A surface Ge atom (bonded to O and 2 Ge, and to F of the adsorbate; 1.5 Å below the adsorbate-free surface's top heavy atom) beside reacted F2 (split into 2 × F (on Ge)) on Ge(100)-(2×1), with one OH and one H on each dimer, and every OH on the same side of the row (coverage 0.78 per nm²) was studied in HSE06 ΔSCF on r2SCAN+rVV10 geometries (remark: a 3p hole stands in for the 3d one; other products may be lower), where its BE(Ge 3d5/2) relative to E_vac of the surface prior to adsorption (single-line experimental calibration) equals 35.17 eV and its binding energy offset of the germanium 3d5/2 photoemission peak from the substrate's own peak equals 1.22 eV.